Q: What does SevenNet-0 (machine-learned potential) give for Fe2AlGaF10 in C2/m?
A: The polycrystalline transverse sound velocity is 3.136 km s⁻¹ and the Debye temperature from elastic constants is 446.9 K.

Q: What does PET-OMat-S (machine-learned potential) give for ordered Hf0.5Zr0.5V2H4 in I-4?
A: The polycrystalline transverse sound velocity is 2.989 km s⁻¹ and the Debye temperature from elastic constants is 493.0 K.

Task: estimate the PET-OMat-S (machine-learned potential) result for GdErV2O8 in I-4m2.
Answer: polycrystalline transverse sound velocity 2.927 km s⁻¹ and Debye temperature from elastic constants 407.1 K

Task: estimate the GFN1-xTB (tight binding) result for ordered Al0.75In0.25P in P-43m.
Answer: polycrystalline transverse sound velocity 3.190 km s⁻¹ and Debye temperature from elastic constants 375.6 K

Task: estimate the MACE-MPA-0 (machine-learned potential) result for BaZrAl4Si2Ge2 in P2/m.
Answer: polycrystalline transverse sound velocity 2.713 km s⁻¹ and Debye temperature from elastic constants 324.9 K

Task: estimate the rigid-ion Morse (force field) result for ordered Mg0.5Zn0.5Ge2O5 in Amm2.
Answer: polycrystalline transverse sound velocity 4.107 km s⁻¹ and Debye temperature from elastic constants 619.5 K

Q: What does MACE-MPA-0 (machine-learned potential) give for Y5In3O12 in P1?
A: The polycrystalline transverse sound velocity is 3.092 km s⁻¹ and the Debye temperature from elastic constants is 430.3 K.

Q: What does PBEsol give for Cs2SnBr5Cl in I4mm?
A: The polycrystalline transverse sound velocity is 1.189 km s⁻¹ and the Debye temperature from elastic constants is 120.9 K.

Q: What does PBE give for ordered AlP0.2As0.8 in R3m?
A: The polycrystalline transverse sound velocity is 3.498 km s⁻¹ and the Debye temperature from elastic constants is 406.9 K.

Task: estimate the PET-OMAD-S (machine-learned potential) result for Al8Sb7As in Fmm2.
Answer: polycrystalline transverse sound velocity 2.659 km s⁻¹ and Debye temperature from elastic constants 289.0 K

Q: What does PBE give for KYC4 in C2/m?
A: The polycrystalline transverse sound velocity is 2.633 km s⁻¹ and the Debye temperature from elastic constants is 332.4 K.

Q: What does r2SCAN give for ordered InAs0.5P0.25Sb0.25 in P-42m?
A: The polycrystalline transverse sound velocity is 2.238 km s⁻¹ and the Debye temperature from elastic constants is 240.8 K.

Task: estimate the MACE-MPA-0+D3(BJ) (machine-learned potential) result for Ba4Se3S5 in P1.
Answer: polycrystalline transverse sound velocity 1.575 km s⁻¹ and Debye temperature from elastic constants 168.7 K

Q: What does PET-OMat-S (machine-learned potential) give for ordered Al0.25Ga0.75Sb in P-43m?
A: The polycrystalline transverse sound velocity is 2.465 km s⁻¹ and the Debye temperature from elastic constants is 261.5 K.

Task: estimate the PET-OMat-S (machine-learned potential) result for Ba2SnPbS4 in P21.
Answer: polycrystalline transverse sound velocity 1.681 km s⁻¹ and Debye temperature from elastic constants 176.2 K

Task: estimate the PET-MAD-S 1.6 (machine-learned potential) result for CsK3F4 in Pm-3m.
Answer: polycrystalline transverse sound velocity 2.333 km s⁻¹ and Debye temperature from elastic constants 278.7 K

Task: estimate the LDA result for ordered GaSb0.25As0.75 in P-43m.
Answer: polycrystalline transverse sound velocity 2.730 km s⁻¹ and Debye temperature from elastic constants 315.1 K

Task: estimate the SevenNet-0 (machine-learned potential) result for CsKPO3F in Pnma.
Answer: polycrystalline transverse sound velocity 1.655 km s⁻¹ and Debye temperature from elastic constants 205.1 K

Task: estimate the PET-OMat-S (machine-learned potential) result for Ni6Al7In2 in R3.
Answer: polycrystalline transverse sound velocity 3.596 km s⁻¹ and Debye temperature from elastic constants 484.9 K

Q: What does Stillinger-Weber (force field) give for ordered ZnTe0.75Se0.25 in P-43m?
A: The polycrystalline transverse sound velocity is 2.148 km s⁻¹ and the Debye temperature from elastic constants is 239.1 K.

Task: estimate the MACE-MPA-0+D3(BJ) (machine-learned potential) result for ordered ZnSnSb0.25P1.75 in P1.
Answer: polycrystalline transverse sound velocity 2.523 km s⁻¹ and Debye temperature from elastic constants 293.7 K

Task: estimate the PBE result for ordered Sn0.25Ge0.75 in P-4m2.
Answer: polycrystalline transverse sound velocity 2.558 km s⁻¹ and Debye temperature from elastic constants 281.3 K

Q: What does PET-OMat-S (machine-learned potential) give for Pd4Pt2Ge3 in Amm2?
A: The polycrystalline transverse sound velocity is 1.707 km s⁻¹ and the Debye temperature from elastic constants is 229.8 K.

Q: What does EAM (force field) give for Fe2Cu4PtNi in Amm2?
A: The polycrystalline transverse sound velocity is 2.105 km s⁻¹ and the Debye temperature from elastic constants is 310.0 K.

Q: What does r2SCAN give for ordered In0.5Ga0.25Al0.25Sb0.5As0.5 in Pmm2?
A: The polycrystalline transverse sound velocity is 2.429 km s⁻¹ and the Debye temperature from elastic constants is 262.8 K.

Task: estimate the PBEsol result for NiPtAs4 in P21/c.
Answer: polycrystalline transverse sound velocity 2.923 km s⁻¹ and Debye temperature from elastic constants 378.7 K

Task: estimate the PBEsol result for ordered ScAl0.5Ga0.5O3 in R3.
Answer: polycrystalline transverse sound velocity 4.360 km s⁻¹ and Debye temperature from elastic constants 668.5 K

Task: estimate the SevenNet-0 (machine-learned potential) result for Na2TaSbO6 in P21/c.
Answer: polycrystalline transverse sound velocity 3.816 km s⁻¹ and Debye temperature from elastic constants 549.3 K

Q: What does r2SCAN+D3(BJ)-ATM give for Mg2CdZn3O6 in P31m?
A: The polycrystalline transverse sound velocity is 2.782 km s⁻¹ and the Debye temperature from elastic constants is 403.9 K.

Q: What does PET-OMat-S (machine-learned potential) give for Cd2Mg3Zn5Te10 in Pm?
A: The polycrystalline transverse sound velocity is 1.829 km s⁻¹ and the Debye temperature from elastic constants is 191.2 K.

Q: What does PBE give for Y4P2Se2S in P-42m?
A: The polycrystalline transverse sound velocity is 1.444 km s⁻¹ and the Debye temperature from elastic constants is 155.0 K.

Task: estimate the PET-OMat-S (machine-learned potential) result for SiC3 in Imm2.
Answer: polycrystalline transverse sound velocity 8.166 km s⁻¹ and Debye temperature from elastic constants 1329 K